Calculated properties

r2SCAN run on Ti₂Al₃ (space group P4/m, no. 83) finished: real dielectric function ε1(633 nm) = 0.72, Im(ε) at 633 nm = 20
r2SCAN run on Er₆Zn₂₃ (space group Fm-3m, no. 225) finished: real dielectric function ε1(633 nm) = -4.9, Im(ε) at 633 nm = 25